DFT results

PtScSr [P4/nmm]
functional: DFT-r2SCAN
magnetic moment: 0.0 μ_B/atom

ordered CdSe0.8S0.2 [P3m1], neutral missing selenium atom
functional: r2SCAN+rVV10
net magnetic moment of the vacancy supercell relative to the pristine supercell: 0.00 μ_B